First-principles data

Compound; Symmetry; Functional; Result
hafnium nitride bromide; Pmmn, #59; r2SCAN+D4, averaged at 300 K; direction-averaged hole mass 0.65 m_0
GaTeI; Pmn2₁, #31; r2SCAN+rVV10, averaged at 300 K; direction-averaged hole mass 0.78 m_0
AsTeI; Pc, #7; r2SCAN+rVV10, averaged at 300 K; direction-averaged hole mass 0.32 m_0
cubic cesium tin iodide; Pm3̄m, #221; r2SCAN, averaged at 300 K; direction-averaged hole mass 0.054 m_0
SrZn₂P₂; P3̄m1, #164; r2SCAN, averaged at 300 K; direction-averaged hole mass 0.37 m_0
SrPbS₂; P4/mmm, #123; r2SCAN, averaged at 300 K; direction-averaged hole mass 0.18 m_0
LiCuWSe₄; I222, #23; r2SCAN+D4, averaged at 300 K; direction-averaged hole mass 1.75 m_0
TlAgI2; I4/mcm; r2SCAN+rVV10, averaged at 300 K; direction-averaged hole mass 0.84 m_0
β-boron oxide; -; r2SCAN, averaged at 300 K; direction-averaged hole mass 2.96 m_0
PbLa₂Se₄; I4̄2d, #122; a calculation of effective masses (r2SCAN on HSE06's structure, without spin-orbit coupling); "direction-averaged hole mass 1.60 m_0; conduction-band density of states effective mass 0.84 m_0; lightest principal electron mass 0.31 m_0; effective electron mass mn* in the direction of largest mass 0.80 m_0; energy separation to the next conduction band at the CBM 0.61 eV; valence-band DOS effective mass 6.05 m_0"
CaMgZnN2; P3m1; r2SCAN, averaged at 300 K; direction-averaged hole mass 0.87 m_0
RbNbSe₂; P6₃/mmc, #194; a calculation of effective masses (r2SCAN on HSE06's structure, without spin-orbit coupling); "direction-averaged hole mass 0.54 m_0; conduction-band density of states effective mass 4.07 m_0; lightest principal electron mass 0.68 m_0; effective electron mass mn* in the direction of largest mass 0.99 m_0; energy separation to the next conduction band at the CBM 0.45 eV; valence-band DOS effective mass 0.55 m_0"
TlInCl₂; Pmmn, #59; r2SCAN+rVV10, averaged at 300 K; direction-averaged hole mass 0.47 m_0
Y₂CI₂; P3̄m1, #164; r2SCAN+rVV10, averaged at 300 K; direction-averaged hole mass 0.82 m_0
Y3GaO6; Cmc21; r2SCAN, averaged at 300 K; direction-averaged hole mass 2.23 m_0
zinc-blende manganese selenide; F4̄3m, #216; r2SCAN, averaged at 300 K; direction-averaged hole mass 4.29 m_0